Calculated properties

Calculations on Ca3 Ga2 N4 (space group C2/m, no. 12) with r2SCAN yield a mean Bader basin volume V_Bader of Ca of 12.7 Å3, a mean Bader basin volume V_Bader of Ga of 11.4 Å3 and a mean Bader basin volume V_Bader of N of 17.2 Å3.
Calculations on Ce2 Se6 Tl3 Y1 (space group C2/m, no. 12) with r2SCAN+rVV10 yield a mean Bader basin volume V_Bader of Tl of 31.4 Å3, a mean Bader basin volume V_Bader of Ce of 21.3 Å3, a mean Bader basin volume V_Bader of Y of 15.5 Å3 and a mean Bader basin volume V_Bader of Se of 35.0 Å3.
With r2SCAN, we obtain for Hf2Ag (space group I4/mmm) a mean Bader basin volume V_Bader of Hf of 18.4 Å3 and a mean Bader basin volume V_Bader of Ag of 23.2 Å3.
With r2SCAN, we obtain for La2NiIr3 (space group R-3m) a mean Bader basin volume V_Bader of La of 18.6 Å3, a mean Bader basin volume V_Bader of Ni of 13.0 Å3 and a mean Bader basin volume V_Bader of Ir of 19.9 Å3.